With one-shot HSE06 on r2SCAN+rVV10 orbitals and geometries, we obtain for a free-standing (101) film of 5 cation layers cut from tetragonal (P42/nmc) ZrO2 (indexed on a 3.6 × 3.6 × 5.2 Å cell, with 3 H2O taken up on each face per 45 Å² cell) (remark: this method missed its lab check; sensitive to the arrangement of H; the k-mesh can miss a band edge) an ionisation energy (from the bulk band edge, mean of both faces) of 7.21 eV.

Calculations on a slab model of the orthorhombic Pca21 Hf0.5Zr0.5O2 (011) surface (free-standing, 8 cation layers) (polar axis c, Hf and Zr in alternate planes, with 1 × (O replaced by N on the positive face and H⁺ added on the negative face) per 37 Å² cell) with r2SCAN+rVV10 (remark: the same calculation in HSE06 missed its lab check; sensitive to the arrangement of H; the k-mesh can miss a band edge) yield an ionisation energy (from the bulk band edge, polarization's positive face) of 6.39 eV and an ionisation energy (from the bulk band edge, polarization's negative face) of 6.12 eV.

Calculations on a free-standing (010) slab of monoclinic (P21/c) HfO2 with 6 cation layers (1 × (O → 2 F) per face per cell, cell area 26 Å²) with HSE06 on r2SCAN+rVV10 geometries (remark: not checked against measurements; the k-mesh can miss a band edge) yield an ionisation energy (mean of both faces) of 9.16 eV, an electron affinity (mean of both faces) of 3.28 eV and a calculated band gap (counting any surface states) of 5.88 eV.